Computed values

With AM05, we obtain for intermetallic Pt3Pd [Cmmm, orthorhombic] (+1% uniaxial strain along [100]) a density of electronic states g(E) within roughly 0.2 eV on either side of the Fermi level of 1.812 states/eV per atom.
With GGA-PBEsol, we obtain for tungsten boride (WB4) [Immm, orthorhombic] (+1.5% biaxial strain in the (001) plane) a density of electronic states g(E) within roughly 0.2 eV on either side of the Fermi level of 0.085 states/eV per atom, an E_strain of 7.775 meV atom⁻¹ and a mean in-plane normal stress in the tension-positive convention of 9.508 GPa.
With LDA, we obtain for titanium cobalt germanide (TiCoGe2) [Pmn2_1, orthorhombic] a density of electronic states g(E) within roughly 0.2 eV on either side of the Fermi level of 0.595 states/eV per atom.
With LDA, we obtain for intermetallic Rh4Ti3Al [Im-3m, cubic] a density of electronic states g(E) within roughly 0.2 eV on either side of the Fermi level of 1.212 states/eV per atom.
Calculations on beta-brass (CuZn) with AM05 yield a density of electronic states g(E) within roughly 0.2 eV on either side of the Fermi level of 0.243 states/eV per atom and an average band velocity magnitude at E_F of 13.53 10⁵ m/s.
With LDA, we obtain for intermetallic HfCoCuAl [Pmm2, orthorhombic] (on the lattice of TiCoCuAl) a density of electronic states g(E) within roughly 0.2 eV on either side of the Fermi level of 0.585 states/eV per atom and an average band velocity magnitude at E_F of 4.204 10⁵ m/s.
With r²SCAN, we obtain for NiFe [R-3m] a density of electronic states g(E) within roughly 0.2 eV on either side of the Fermi level of 0.884 states/eV per atom, a spin polarization P close to the Fermi level of -70.29 % and a highest spin moment of any atom of 2.899 Bohr magnetons. In the lab, Fe0.5Ni0.5 (alloy, Fm-3m) shows an ordered moment of 2.6 μB (for Fe, neutron diffraction and magnetometry).
Calculations on intermetallic W3Mo [P2/m, monoclinic] (+0.75% uniaxial strain along [100]) with TPSS yield a density of electronic states g(E) within roughly 0.2 eV on either side of the Fermi level of 0.478 states/eV per atom.
With GGA-PBE, we obtain for magnesium palladium arsenide (Mg3Pd3As4) [P-43m, cubic] (+1.6% uniaxial strain along [111]) a density of electronic states g(E) within roughly 0.2 eV on either side of the Fermi level of 0.535 states/eV per atom.
With GGA-PBEsol, we obtain for a 2D sheet of TiGePTe2 (-2% biaxial strain in its plane) a density of electronic states g(E) within roughly 0.2 eV on either side of the Fermi level of 0.501 states/eV per atom, an E_strain of 6.446 meV atom⁻¹ and an average in-plane stress (tensile positive) of -2.058 N/m.
Calculations on PtSTe [P3m1, trigonal] (at 1 GPa) with vdW-DF-cx yield a density of electronic states g(E) within roughly 0.2 eV on either side of the Fermi level of 0.286 states/eV per atom and an average band velocity magnitude at E_F of 4.876 10⁵ m/s.
Calculations on intermetallic Ti6IrAu [Pm-3, cubic] with GGA-PBEsol yield a density of electronic states g(E) within roughly 0.2 eV on either side of the Fermi level of 1.226 states/eV per atom.
With GGA-PBEsol, we obtain for intermetallic PdCu3 [Pmmm, orthorhombic] a density of electronic states g(E) within roughly 0.2 eV on either side of the Fermi level of 0.313 states/eV per atom and an average band velocity magnitude at E_F of 7.753 10⁵ m/s.
Calculations on Zr2Ge2TeO [P4mm, tetragonal] (at 10 GPa) with GGA-PBEsol (remark: doubtful: the average over energy may be far from the value at the Fermi level itself, and can even change the other way) yield a density of electronic states g(E) within roughly 0.2 eV on either side of the Fermi level of 0.161 states/eV per atom.
Calculations on TiHfCN [R-3m, rhombohedral] (-2% uniaxial strain along [11-20]) with GGA-PBE yield a density of electronic states g(E) within roughly 0.2 eV on either side of the Fermi level of 0.304 states/eV per atom.
With GGA-PBEsol, we obtain for intermetallic RuSn2 [I4/mcm, tetragonal] a density of electronic states g(E) within roughly 0.2 eV on either side of the Fermi level of 0.661 states/eV per atom.